MACE-MPA-0 (machine-learned potential) predicts that CaGa2Sb2O7 in R32 has a lowest ω_opt(Γ) (< 0 if imaginary) of 26.51 cm⁻¹.
DFT (PBEsol) predicts that Pd7In in I4/mmm (+1% uniaxial strain parallel to [100]) has a lowest ω_opt(Γ) (< 0 if imaginary) of 97.99 cm⁻¹.
PET-OMat-S (machine-learned potential) gives Sc4PAs3 in Cmmm ([010] axis strained by +3%, remaining dimensions unchanged) a lowest ω_opt(Γ) (< 0 if imaginary) of 108.8 cm⁻¹.
DFT (PBEsol) gives Ti2PtPdGa2 in P-6m2 a lowest ω_opt(Γ) (< 0 if imaginary) of 82.10 cm⁻¹.
SevenNet-l3i5 (machine-learned potential) gives PbSnSeS in Pmm2 (+1% biaxial strain in the (100) plane) a lowest ω_opt(Γ) (< 0 if imaginary) of -111.0 cm⁻¹.
DFT (PBEsol) gives CsAgF6 in R-3m (under 1.5 GPa pressure) a lowest ω_opt(Γ) (< 0 if imaginary) of -46.15 cm⁻¹, an average high-frequency dielectric constant of 2.989 and a direction-averaged n(0) of 1.729.
DFT (PBEsol) predicts that LuNiF6 in R-3 has a lowest ω_opt(Γ) (< 0 if imaginary) of 85.44 cm⁻¹.
r2SCAN meta-GGA gives ZnSb2 in Pna2_1 a lowest ω_opt(Γ) (< 0 if imaginary) of 40.49 cm⁻¹.